First-principles data

With PBEsol, we obtain for InTl2ScCl6 (space group R3) (uniaxially strained by +1.5% along [1-100]) a min. optical phonon freq. at Γ (imag. as negative) of 31.52 1/cm, an orientationally averaged electronic relative permittivity εr,∞ of 4.104 and a zero-frequency electronic refractive index (directional average) of 2.026.
With CHGNet 0.3.0 (machine-learned potential), we obtain for ordered FeAl1.5Ga0.5 (space group C2) (remark: without LO-TO splitting) a highest-frequency Γ mode without LO–TO splitting of 373 1/cm.
With PBEsol, we obtain for SnPb2MgSe2S2 (space group P2/m) a K0 of 59 GPa.
Calculations on InRhTiMg (space group F-43m) with LDA yield a harmonic mean of the directional hole effective masses of 0.923 m0, a Voigt–Reuss–Hill shear modulus of 41.60 GPa, an E_VRH of 113.7 GPa, a C11 of 163.9 GPa and a C12 of 131.5 GPa.
With r²SCAN-L, we obtain for Al3ZnSc2 (space group R-3m) a calculated bandgap energy of 0.00 eV.
With PBEsol, we obtain for AlIn2Sc (space group I-4m2) a min. optical phonon freq. at Γ (imag. as negative) of 82.54 1/cm.
Calculations on Ga3ZnBa (space group I4mm) with HISS yield an electronic DOS in a window of about ±0.2 eV centered on the Fermi energy of 0.286 states/eV per atom.
Calculations on HfBi2MgO6 (space group R3) ([11-20], [0001] shear strain component = +3%) with PBEsol yield an E(ε) − E(0) of 1.709 meV/atom and a shear stress σs of 1.359 GPa.